- trigonal Nb4S3Se5 [P3m1, no. 156], -1.2% uniaxial strain along [1-100]: r²SCAN+D3(BJ) (remark: without LO-TO splitting) highest zone-center phonon frequency 373 cm⁻¹
- orthorhombic Mg3MoN4 [Pmn2_1, no. 31]: HISS+SOC calculated smallest direct gap 5.067 eV
- monoclinic RbKO2 [C2/c, no. 15], +2.25% uniaxial strain along [001]: r2SCAN meta-GGA (remark: without LO-TO splitting) highest zone-center phonon frequency 834 cm⁻¹
- tetragonal SrCa2LaRu [P4/mmm, no. 123]: HISS volume 36.8 Å³ per atom